a-Ga-Zn-O (cation ratio Ga:Zn = 5:1), Ga atom (bonded to 4 O; 3.16 Å from the defect) at an O vacancy (charge 0; the missing O was bonded to 2 Ga and 1 Zn; nearest metals Ga at 1.6 Å, Ga at 1.6 Å, Zn at 2.3 Å, Ga at 2.9 Å and Ga at 3.2 Å)
functional: LAK on r²SCAN geometries
remark: such values missed their lab check; a learned potential made the glass
⁷¹Ga quadrupolar coupling constant C_Q: -11.1 MHz